Computed values

- the gas-phase dissociative electron attachment e⁻ + Mo(OMe)4 → Mo(OMe)3⁻ + OCH3: ωB97M-V//ωB97X-D3(BJ) (remark: not checked against measurements; a ground state's spin is unsure) 0 K thermochemical limit for the reaction 2.72 eV
- the gas-phase dissociative ionization e⁻ + NiMe2 → NiMe + CH3⁺ + 2 e⁻: r2SCAN-D4//ωB97X-D3(BJ) (remark: not checked against measurements; a ground state's spin is unsure) 0 K thermochemical limit for the reaction 12.08 eV
- the gas-phase ion-pair formation e⁻ + SiPhCl2 → SiCl2⁻ + Ph⁺ + e⁻: B2GP-PLYP-D3(BJ)//ωB97X-D3(BJ) (remark: not checked against measurements) 0 K thermochemical limit for the reaction 9.57 eV
- the gas-phase dissociative ionization e⁻ + MoCpH(CO)3 → MoH(CO)3 + Cp⁺ + 2 e⁻: r2SCAN-D4//ωB97X-D3(BJ) (remark: not checked against measurements) 0 K thermochemical limit for the reaction 12.96 eV
- the gas-phase dissociative electron attachment e⁻ + FeH(CO) → Fe(CO)⁻ + H: B2GP-PLYP-D3(BJ)//ωB97X-D3(BJ) (remark: not checked against measurements; spin-contaminated) 0 K thermochemical limit for the reaction 2.42 eV
- the gas-phase dissociative electron attachment e⁻ + SiEt(OMe) → Si(OMe) + C2H5⁻: ωB97M-V//ωB97X-D3(BJ) (remark: not checked against measurements) 0 K thermochemical limit for the reaction 3.25 eV
- gas-phase EI fragmentation pathway ReO2(OH) + e⁻ → [ReO2]⁺ + OH + 2e⁻: r2SCAN-D4//ωB97X-D3(BJ) (remark: not checked against measurements; a ground state's spin is unsure) 0 K thermochemical limit for the reaction 14.35 eV
- gas-phase dissociative electron attachment e⁻ + Pt(acac)2 → Pt(acac)⁻ + acac, acac: acetylacetonato: r2SCAN-D4//ωB97X-D3(BJ) (remark: not checked against measurements) 0 K thermochemical limit for the reaction 3.70 eV